Formula & System & Method & Remark & Φ [eV] & Work function change relative to the unmodified surface [eV] \\
\hline
Rh(100) surface carrying 3.5 adsorbed nitrogen atoms per nm², with no termination before adsorption & 1.15 nm² cell & rev-vdW-DF2//r2SCAN+rVV10 & r2SCAN+rVV10 missed its lab check on level shifts & 5.53 & 0.15 \\